formula; system; functional; remark; unsigned ¹¹⁵In QCC (C_Q), avg. of 26 In sites [MHz]; minimum magnitude of the ¹¹⁵In quadrupolar coupling constant C_Q over 26 In sites [MHz]; ¹¹⁵In nuclear quadrupole coupling constant C_Q (absolute value, maximum over 26 indium sites) [MHz]; ¹¹⁵In C_Q magnitude std. dev. (1σ, 26 In sites) [MHz]; mean magnitude of the ¹¹⁵In quadrupolar coupling constant C_Q over the 3 sites coordinated by 3 O [MHz]; mean abs(C_Q) of ¹¹⁵In over 3 sites coordinated by 3 O and 1 H [MHz]
amorphous In-Ga oxide (In:Ga = 2:1); "metal with a share of the trapped electrons at an O vacancy holding one H (charge -1; with two electrons trapped on metals)"; DFT-r2SCAN; "such values missed their lab check, which had only other elements; a learned potential made the glass; most sites may ionize in a larger cell; some sites aren't minima in HSE06; some sites include a lasting rearrangement of the glass; most sites are probably less stable than at charge +1"; 267; 94; 435; 103; 324; 374